Task: estimate the DFT (r2SCAN) result for a monoclinic V3NaO8(1 0 -1) slab (P21/m).
Answer: ionization potential 6.2 eV

Task: estimate the r2SCAN+U result for an orthorhombic Mg3As2O8(1 3 0) slab (Cmce).
Answer: ionization potential 7.3 eV

Task: estimate the DFT (r2SCAN) result for monoclinic Fe5Ge (C2/m).
Answer: ρ_calc 8.15 g cm⁻³, energy relative to competing phases -10 meV/atom, cohesive energy 4.61 eV atom⁻¹ and electronic density of states at the Fermi level N(E_F) 0.41 per eV per atom

Task: estimate the DFT (r2SCAN) result for the (021) surface of Fe2Co5Be (Pbam).
Answer: vacuum work function 4.6 eV

Q: What does DFT (r2SCAN) give for orthorhombic Pt2Ta (Cmcm)?
A: The bulk elastic modulus is 265 GPa.

Task: estimate the DFT (r2SCAN) result for rhombohedral Bi6TeO12 (R-3).
Answer: lowest antisite pair formation energy 1.61 eV

Q: What does r2SCAN+rVV10 give for a monoclinic LiSiF5(0 0 1) slab (C2/c)?
A: The surface formation energy is 0.2 J m-2.

Task: estimate the MS2 result for triclinic Hf7CrO16 (P1).
Answer: heat of formation -3.3 eV atom⁻¹

Task: estimate the DFT (r2SCAN) result for a triclinic Zr15CrO32(0 2 -1) slab (P1).
Answer: surface formation energy 1.3 J m-2

Task: estimate the hybrid DFT (HSE06) result for monoclinic ZnCu2SiSeS3 (Cm).
Answer: heat of formation -0.7 eV atom⁻¹

Task: estimate the DFT (r2SCAN) result for rhombohedral Ga3Co8Fe4Ge (R-3m).
Answer: bulk elastic modulus 207 GPa

Task: estimate the DFT (r2SCAN) result for orthorhombic BePu2Si3 (Fmmm).
Answer: site magnetic moment (max.) 4.90 μ_B, net magnetization 0.00 T, magnitude of the spin polarization at the Fermi level 0.00 % and energy of the lowest non-ferromagnetic order relative to the ferromagnetic state -50 meV per magnetic atom